{"compound": "CuZn2InSe4", "space_group": "I-42m", "method": "HSE06", "calculated least direct gap [eV]": 1.44, "calculated band gap with spin-orbit coupling [eV]": 1.34}
{"compound": "hexagonal dinickel phosphide", "method": "r2SCAN+rVV10", "density [g/cm³]": 7.61, "cohesive energy [eV/atom]": 4.96, "states at Fermi level [per eV per atom]": 0.632, "experimental value": "density 7.2 g/cm³ (pycnometry)"}
{"compound": "Ag1 Ba1 Cu1 Ge1 S4", "space_group": "I-4", "method": "DD-r2SCANH with spin-orbit coupling", "calculated band gap [eV]": 2.26}
{"compound": "La4 Mg1 Si4", "space_group": "Pnma", "method": "r2SCAN", "bulk modulus [GPa]": 57}
{"compound": "ordered Hf₂.₅Zr₁.₅N", "space_group": "Ibam", "method": "r2SCAN", "remark": "the magnetic order is undecided", "magnetic moment [μB/atom]": 0.04}
{"compound": "Tl4TiS4", "space_group": "P-43m", "method": "r2SCAN+rVV10", "density [g/cm³]": 6.52, "energy above competing phases [meV/atom]": 88, "cohesive energy [eV/atom]": 3.70}
{"compound": "Ba5SrMg2Si4O16", "space_group": "P2/c", "method": "r2SCAN", "volume [Å³/atom]": 14.1}
{"compound": "Fe3 O10 Sb2", "space_group": "P4₂/mnm", "method": "r2SCAN+U", "remark": "the magnetic order is undecided", "largest atomic moment [μB]": 3.96, "magnetisation [T]": 0.29, "size of the spin polarisation at Fermi level [%]": 100, "lead of parallel spins over the best other order [meV per magnetic atom]": -49}
{"compound": "CdSnAs2", "space_group": "P2/m", "method": "r2SCAN+rVV10", "formation energy [eV/atom]": -0.11, "experimental value": "CdSnAs2 (I-42d): formation enthalpy -60.7 kJ/mol"}
{"compound": "As2 O9 Sr5", "space_group": "P1", "method": "HSEsol", "calculated least direct gap [eV]": 4.25, "density [g/cm³]": 4.59, "energy above competing phases [meV/atom]": 56}
{"compound": "O4 Pb1 Th1", "space_group": "Pca2₁", "method": "HSE06+D3", "formation energy [eV/atom]": -2.42}
{"compound": "zinc selenide", "space_group": "P-3m1", "method": "r2SCAN+rVV10", "formation energy [eV/atom]": -0.60, "experimental value": "ZnSe (F-43m): formation enthalpy -163 kJ/mol (298 K)"}
{"compound": "Pd1 Ra1 Si1", "space_group": "P2₁3", "system": "(100) surface", "method": "PBEsol", "work function [eV]": 2.94}
{"compound": "wurtzite-derived zinc antimony nitride", "method": "r2SCAN+rVV10", "magnetic moment [μB/atom]": 0.00}
{"compound": "Ac2 S7 Si2", "space_group": "P-1", "method": "r2SCAN", "volume [Å³/atom]": 25.7}
{"compound": "TlTa12S8", "space_group": "C2", "method": "r2SCAN", "volume [Å³/atom]": 20.8}
{"compound": "AgGaP2S6", "space_group": "Pbca", "method": "r2SCAN+rVV10", "formation energy [eV/atom]": -0.42}
{"compound": "O5 Ta1 U1", "space_group": "Pbcm", "method": "r2SCAN+U", "largest atomic moment [μB]": 0.88, "magnetisation [T]": 0.00, "lead of parallel spins over the best other order [meV per magnetic atom]": -11}
{"compound": "Ag1 Bi1", "space_group": "Pmma", "system": "spin-restricted", "method": "r2SCAN+rVV10", "density [g/cm³]": 10.83, "cohesive energy [eV/atom]": 2.76, "states at Fermi level [per eV per atom]": 0.38}
{"compound": "N4 Y2 Zr3", "space_group": "R-3m", "method": "r2SCAN", "bulk modulus [GPa]": 161}
{"compound": "Sc2 Te1", "space_group": "Pnma", "method": "r2SCAN", "volume [Å³/atom]": 23.7}
{"compound": "Al1 Li1 Si1 Te4", "space_group": "I-4", "system": "(100) surface", "method": "r2SCAN+rVV10", "surface energy [J/m2]": 0.50}
{"compound": "Al1 Mg1 Na1 Te4 Zn1", "space_group": "Pc", "system": "(230) surface", "method": "r2SCAN", "surface energy [J/m2]": 0.28}
{"compound": "PbCl2-type calcium fluoride", "method": "r2SCAN+rVV10", "shear modulus [GPa]": 39, "Young's modulus [GPa]": 103, "experimental value": "CaF2 (Fm-3m): Young's modulus 96 GPa; CaF2 (fluorite, Fm-3m): shear modulus 42.4 GPa (298 K, isotropic average)"}